Simulation summary

* an O vacancy in amorphous InGaZnO4 of low density (4.75 g/cm³), mean over sites: r²SCAN (remark: a learned potential made the glass; not checked against measurements; the RPA puts such levels lower in energy) (2+/0) transition level below the conduction band 0.17 eV, Ec − E(+2/0), both charge states taken after any downhill hop 0.05 eV
* F on O's site in amorphous Ga-Zn oxide (Ga:Zn = 1:2), at an O site originally bonded to Ga at 1.86 Å, Ga at 1.88 Å, Zn at 1.96 Å: DD-PBE0 (remark: a learned potential made the glass; not checked against measurements; one site in one model; one of its charges may have a lower form) (+/−) transition level below the conduction band 0.06 eV
* O at an interstitial site in a-In2O3, site where the 0 charge state forms a peroxide anion, each O coordinated to two In, at 2.12 and 2.20 Å for one O and 2.17 and 2.21 Å for the other: HSE (remark: a learned potential made the glass; not checked against measurements, and a related check on crystals missed; the RPA puts such levels lower in energy; one site in one model; includes a lasting rearrangement of the glass) (0/2−) transition level below the conduction band 0.66 eV
* H interstitial in amorphous In-Sn-O (In:Sn = 9:1), N = 153 atoms, sample 3: HSE06 (relaxed in HSE06) (remark: a learned potential made the glass; not checked against measurements; the RPA puts such levels lower in energy) Ec − E(+1/-1) between the ground-state sites of the two charge states (q = -1: hydride only) -1.32 eV, (+1/-1) charge transition level below the conduction band minimum, between the most stable site of each charge state -1.06 eV
* H-occupied O vacancy in amorphous In-W oxide with In:W = 5:1, avg. over sites: DD-PBE0 (remark: a learned potential made the glass; not checked against measurements; single trapped electrons weren't searched, and may be lower in hybrids; some of its traps are shallow in r2SCAN, and may ionise in a larger cell) (+/−) transition level below the conduction band -0.06 eV, Ec − E(+1/-1), both charge states taken after any downhill hop -0.20 eV
* interstitial O in amorphous In-Ga oxide (In:Ga = 3:1), at a site where it rests at charge 0 as a peroxide ion, with O bonded to In at 2.16 Å, In at 2.25 Å, In at 2.45 Å, and O bonded to Ga at 2.01 Å, In at 2.10 Å: HSE06 (relaxed in HSE06) (remark: a learned potential made the glass; not checked against measurements, and a related check on crystals missed; the RPA puts such levels lower in energy; one site in one model) (0/2−) transition level below the conduction band 0.65 eV
* O interstitial in amorphous In-Ga-Zn-O (In:Ga:Zn = 4:1:1), site whose relaxed q = 0 state is a peroxy group, bonds in Å: first O to Zn 2.01, In 2.21 and In 2.65, second O to In 2.20 and 2.26: HISS (remark: a learned potential made the glass; not checked against measurements, and a related check on crystals missed; one site in one model; includes a lasting rearrangement of the glass) (0/2−) transition level below the conduction band 0.84 eV
* ferroelectric LiNbO3 (R3c), Cr atom occupying a Li lattice site (Cr_Li): HSE (remark: less sure for a partly filled d or f shell; the host's gap is unsure; this method missed its lab check) (2+/+) double donor level below the conduction band 0.73 eV